Computed values

hybrid DFT (HSE06) gives Hf substituting for Ta in SrTa2O6 [P4/mmm] (1 in 8) a calculated gap between filled and empty levels of 0.000 eV. rVV10 predicts that GaInSeTe [P3m1, #156] has a calculated gap between filled and empty levels of 0.068 eV. DFT (LDA) gives Ga8PAs4Sb3 [Cm, #8] a calculated gap between filled and empty levels of 0.126 eV. hybrid DFT (HSE06) predicts that cobalt substituting for molybdenum (CoMo) in tetragonal MoSrO4 (1-in-8 replacement) has a calculated gap between filled and empty levels of 0.000 eV, a net spin moment of the cell of 3 μB and a largest spin moment on one atom of 2.033 μB.